| compound | case | functional | remark | most negative segregation energy among the sites, from the most stable site in bulk Ru (negative = attractive) [eV] |
|---|---|---|---|---|
| hcp Ru (11-21)[1-100] symmetrical tilt grain boundary containing S | 1.19 solute atoms per nm² | DFT (r2SCAN) | this method missed its lab check | -1.40 |